Computed values

Within transition-state theory on HSE06-D3(BJ)//r2SCAN+rVV10 with a ωB97M-V cluster correction, the etch step (*CH2)SiF3 + HCl(g) → *CH3 + SiClF3(g) (HCl breaking the last Si-C back bond) on α-cristobalite SiO2(101) with 4.9 single silanols per nm² (1.63 nm² cell) (remark: r2SCAN+rVV10 missed its lab check on barriers) is found to have a log₁₀[r(1 Torr, 25 °C)/s⁻¹] for reaction from the gas phase (r per free site) of -29.3, a log₁₀[r(1 Torr, 250 °C)/s⁻¹] for reaction from the gas phase (r per free site) of -15.9, a log₁₀[r(1 Torr, 600 °C)/s⁻¹] for reaction from the gas phase (r per free site) of -8.6, a log₁₀[k(25 °C)/s⁻¹] for reaction from the adsorbed complex of -26.7, a log₁₀[k(250 °C)/s⁻¹] for reaction from the adsorbed complex of -10.2 and a log₁₀[k(600 °C)/s⁻¹] for reaction from the adsorbed complex of -1.5.

The reaction PH3(g) + Cl* → PH2* + HCl(g) (exchange with a surface group; the two bonds swap partners) at a surface Ge atom on Ge(110)-Cl surface (1.36 nm² cell) was studied in transition-state theory on RPBE//r2SCAN+rVV10 (remark: not checked against measurements; includes the strain of a crowded layer), where its log10 of the gas-surface reaction rate in s⁻¹ per free site at a reactant gas pressure of 1 Torr and 300 °C equals -24.1, its log10 of the gas-surface reaction rate in s⁻¹ per free site at a reactant gas pressure of 1 Torr and 400 °C equals -20.3 and its log10 of the gas-surface reaction rate in s⁻¹ per free site at a reactant gas pressure of 1 Torr and 500 °C equals -17.4.